Pt3Ga2 (space group R-3, rhombohedral)
functional: DFT (PBEsol)
shear modulus: 65 GPa
Young's modulus: 174 GPa

Cr4Al (space group R-3m, rhombohedral), temperature: 300
functional: r2SCAN meta-GGA
share of the heat-carrying phonons' scattering that is by four-phonon collisions at 300 K by the Boltzmann equation in r2SCAN: 5.0 %
free path beyond which half of the heat is carried at 300 K by the Boltzmann equation in r2SCAN: 72.0 nm